{"formula": "interstitial H atom near the interface of Al2O3 with GaN(0001)", "case": "a-Al2O3 on Ga-face GaN(0001), interface 1, 5.1 Å into the a-Al2O3, 1 O neighbours for q = +1, 1 Al for q = -1", "xc": "r2SCAN meta-GGA", "remark": "one site in one model; one charge is only metastable; includes a wider rearrangement of the stack; the H stays a proton, with its electrons on the stack's own atoms; the same calculation in HSE06 missed its lab check", "+1/0 trap level above the GaN valence band edge [eV]": 4.37}
{"formula": "Ga dangling bond (backed by three N) with added H near the interface of SiO2 on GaN(1-100)", "case": "GaN side of interface 1, d = 0.6 Å", "xc": "r2SCAN meta-GGA", "remark": "one site in one model; a lower structure may be missing; the passivant doesn't stay bonded at the defect; the defect moves or rebonds away from this site; the same calculation in HSE06 missed its lab check", "+2/0 trap level above the GaN valence band edge [eV]": 1.18}